Calculated properties

## Pd₃AgS₄ [P4₂/m, #84], neutral Sᵢ, 32 atoms per supercell, pure elements as reference
GAM results
remark: doubtful: it includes the strain energy of another functional's geometry
formation energy E_f: 1.91 eV

## InSbS₂ [Cm, #8]
GW (G0W0@HSE06) results
theoretical VBM–CBM gap: 0.67 eV

## SC16 gallium arsenide
optB88-vdW results
theoretical E_LUMO − E_HOMO: 0.000 eV

## MgY₄In₃(100) surface [I4/mmm, #139], 13.1 Å slab
N12 results
average DOS within approximately ±0.2 eV of the Fermi level: 0.916 states/eV per atom